HSE06 hybrid DFT run on KTiO3 (space group C2/m) finished: mean distance between the titanium site and the 6 closest atoms = 1.992 Å
r2SCAN+D3(BJ) run on Ti2S3Se (space group C2/m) finished: mean distance between the titanium site and the 6 closest atoms = 2.448 Å
r2SCAN+D3(BJ) run on TiSn₂Se₆ (titanium tin selenide) (space group C2/m, monoclinic) finished: mean distance between the titanium site and the 6 closest atoms = 2.595 Å
GGA-PBEsol run on HfTi2PtS8 (space group C2/m) finished: mean distance between the titanium site and the 6 closest atoms = 2.422 Å